formula, system, functional, remark, (+1/0) charge transition level above the VBM of Si₀.₅Ge₀.₅ [eV], (0/-1) charge transition level above the VBM of Si₀.₅Ge₀.₅ [eV]
an O vacancy with added H near the interface of SiO2 on Si0.5Ge0.5(001) strained to Si, 0.3 Å into the Si0.5Ge0.5 from interface 1, DFT-r2SCAN, one site in one model; the same calculation in HSE06 missed its lab check, 0.12, 0.18